We ran TASK on an O vacancy near the interface of monoclinic HfO2(001) on amorphous SiO2 (5.9 Å into the monoclinic HfO2 from interface 1, at a site bonded to 3 Hf) (remark: one site in one model; shallow levels aren't counted) and found that its stable charge state with the Fermi level at the VBM of monoclinic HfO2 is 2 e and its stable q for EF = CBM of monoclinic HfO2 is -2 e.